When a bilayer of GaSe-type GaInTe2 (Te-In-Ga-Te from the bottom) on GaSe-type GaInTe2 (Te-Ga-In-Te from the bottom) in AbbA BaaB stacking (stacking order: bottom → top, anions: uppercase) is calculated with HSE06 on r2SCAN+rVV10 geometries (remark: not checked against measurements), the computed VBM–CBM gap is 1.59 eV.

When Ca/Sn co-substituted AlN in the layered hexagonal phase, kept flat, with cation-site fractions of 4.17% and 4.17%, respectively (no applied stress, one SQS realization with cell contents Al44Ca2Sn2N48) is calculated with DFT-PBEsol (remark: the same calculation in HSE06 missed its lab check), the computed VBM–CBM gap (counting any defect levels) is 2.47 eV.

When polar orthorhombic Hf0.5Zr0.5O2 with Ce substituting for 12.5% of the cations (epitaxial constraint: polar phase (001), biaxial strain -2%, orientation of lowest energy for this phase, 1 SQS, Hf14Zr14Ce4O64) is calculated with HSE06 on r2SCAN+rVV10 geometries (remark: not checked against measurements), the computed VBM–CBM gap (counting any defect levels) is 3.92 eV.

When antipolar orthorhombic (Pbca) Hf0.5Zr0.5O2 with Er on 6.25% of the cation sites and compensating vacancies on 1.56% of the O sites (clamped to the polar phase's (001) plane at 0% biaxial strain, in its own lowest orientation, one quasi-random Hf15Zr15Er2O63 cell) is calculated with HSE06 on r2SCAN+rVV10 geometries (remark: not checked against measurements; 4f levels left out), the computed VBM–CBM gap (counting any defect levels) is 5.02 eV.